Simulation summary

DFT-HSE06 gives Ni_Mg in periclase (MgO) (charge 0, spin 1, about Oh symmetry, nucleus: Mg with 6 O at 2.10 Å, 4.21 Å from the atom with the most spin, mean of 6 alike) a magnesium-25 quadrupole coupling constant eQV_zz/h of 0.43 MHz, a Voronoi spin population of the atom of 0.004 electrons, a s-projected spin magnetization within the atom's PAW sphere of 0.001 electrons and a local p-channel spin population (PAW-sphere projection) of 0.001 electrons.
PBEsol on HSE06 geometries predicts that Mg on B's site next to O on N's site in h-BN (P63/mmc) (at the measured lattice, charge +1, spin 1/2, about Cs symmetry, nucleus: Mg with 1 O at 1.95 Å and 3 N at 1.95 to 2.12 Å, part of the defect, 1.95 Å from the atom with the most spin) has a magnesium-25 quadrupole coupling constant eQV_zz/h of -10.5 MHz and a Voronoi spin population of the atom of 0.004 electrons.
r2SCAN on HSE06 geometries gives Mg on Al's site next to Y on Al's site in wurtzite AlN (P63mc) (charge +1, spin 1, about C1 symmetry, nucleus: Mg with 4 N at 1.96 to 2.11 Å, part of the defect, 2.1 Å from the atom with the most spin) a magnesium-25 quadrupole coupling constant eQV_zz/h of -15.2 MHz and a Voronoi spin population of the atom of 0.029 electrons.
DFT-HSE06 gives the Mg_Si–C_i pair in 4H-SiC (P63mc) (4H polytype, charge +1, spin 1/2, on the quasi-cubic site of Si, about Cs symmetry, nucleus: Mg with 5 C at 1.89 to 2.11 Å and 3 Si at 2.32 to 2.55 Å, part of the defect, 1.91 Å from the atom with the most spin) a magnesium-25 quadrupole coupling constant eQV_zz/h of -26.4 MHz, a ηQ of 0.53, a Voronoi spin population of the atom of 0.022 electrons, a s-projected spin magnetization within the atom's PAW sphere of 0.002 electrons, a local p-channel spin population (PAW-sphere projection) of 0.007 electrons and a d contribution to the site's PAW-sphere spin magnetisation of 0.008 electrons.
r2SCAN on HSE06 geometries predicts that the Cl_O–Mg_Ga pair in beta-Ga2O3 (charge +1, spin 1/2, on the O site with 3 Ga at a mean 1.91 Å and the Ga site with 6 O at a mean 2.00 Å, about C1 symmetry, nucleus: Mg with 5 O at 1.95 to 2.17 Å and 1 Cl at 2.40 Å, part of the defect, 2.17 Å from the atom with the most spin) (remark: the sign means little, as η is near 1) has a magnesium-25 quadrupole coupling constant eQV_zz/h of 8.04 MHz.
DFT-HSE06 gives Mg on C's site next to N on C's site in C (Fd-3m) (charge 0, spin 1/2, about Cs symmetry, nucleus: Mg with 1 N at 1.80 Å and 11 C at 1.84 to 2.57 Å, part of the defect, 1.87 Å from the atom with the most spin) a magnesium-25 quadrupole coupling constant eQV_zz/h of 23.0 MHz, a ηQ of 0.82, a Voronoi spin population of the atom of 0.063 electrons, a s-projected spin magnetization within the atom's PAW sphere of -0.004 electrons, a local p-channel spin population (PAW-sphere projection) of 0.039 electrons and a d contribution to the site's PAW-sphere spin magnetisation of 0.019 electrons.
DFT-HSE06 gives Mg on Hf's site next to S on O's site in monoclinic HfO2 (P21/c) (charge -1, spin 1/2, on the O site with 3 Hf at a mean 2.08 Å, about C1 symmetry, nucleus: Mg with 4 O at 1.95 to 2.21 Å and 1 S at 2.36 Å, part of the defect, 2.36 Å from the atom with the most spin) (remark: this charge is never the stable one) a magnesium-25 quadrupole coupling constant eQV_zz/h of -8.08 MHz, a ηQ of 0.39, a Voronoi spin population of the atom of 0.009 electrons, a local p-channel spin population (PAW-sphere projection) of 0.001 electrons and a d contribution to the site's PAW-sphere spin magnetisation of 0.001 electrons.
DD-PBE0 on HSE06 geometries predicts that the Mg_Zr–Ta_Zr pair in monoclinic ZrO2 (P21/c) (charge -2, spin 1/2, about C1 symmetry, nucleus: Mg with 6 O at 2.04 to 2.28 Å, part of the defect, 3.17 Å from the atom with the most spin) has a magnesium-25 quadrupole coupling constant eQV_zz/h of 3.58 MHz and a Voronoi spin population of the atom of 0.001 electrons.
DFT-HSE06 gives the Mg_Al–Mg_Al pair in theta-Al2O3 (charge +1, spin 3/2, on the Al site with 4 O at a mean 1.77 Å and the Al site with 6 O at a mean 1.93 Å, about C1 symmetry, nucleus: Mg with 6 O at 1.96 to 2.12 Å, part of the defect, 2.06 Å from the atom with the most spin) a magnesium-25 quadrupole coupling constant eQV_zz/h of 6.35 MHz, a ηQ of 0.84, a Voronoi spin population of the atom of -0.004 electrons, a s-projected spin magnetization within the atom's PAW sphere of -0.001 electrons, a local p-channel spin population (PAW-sphere projection) of -0.001 electrons and a d contribution to the site's PAW-sphere spin magnetisation of -0.001 electrons.
DD-PBE0 on HSE06 geometries predicts that the Ge_Si–Mg_Si pair in α-quartz SiO2 (charge -1, spin 1/2, about C1 symmetry, nucleus: Mg with 4 O at 1.83 to 1.97 Å, part of the defect, 1.97 Å from the atom with the most spin) (remark: HSE06, which gave the structure, may spread the hole too far) has a magnesium-25 quadrupole coupling constant eQV_zz/h of 18.2 MHz and a Voronoi spin population of the atom of -0.010 electrons.
PBEsol on HSE06 geometries predicts that the Mg_Ti–N_O pair in anatase TiO2 (charge 0, spin 1/2, about Cs symmetry, nucleus: Mg with 5 O at 1.95 to 2.09 Å, part of the defect, 2.71 Å from the atom with the most spin) has a magnesium-25 quadrupole coupling constant eQV_zz/h of 9.79 MHz and a Voronoi spin population of the atom of 0.000 electrons.
DFT-HSE06 gives Mg on Hf's site next to Ta on Hf's site in HfZrO4 (Pc) (polar orthorhombic phase, Hf and Zr in alternate (001) planes, charge 0, spin 1/2, about C1 symmetry, nucleus: Mg with 6 O at 2.08 to 2.29 Å, part of the defect, 2.1 Å from the atom with the most spin) a magnesium-25 quadrupole coupling constant eQV_zz/h of 4.31 MHz, a ηQ of 0.45, a Voronoi spin population of the atom of -0.004 electrons, a s-projected spin magnetization within the atom's PAW sphere of -0.001 electrons and a local p-channel spin population (PAW-sphere projection) of -0.001 electrons.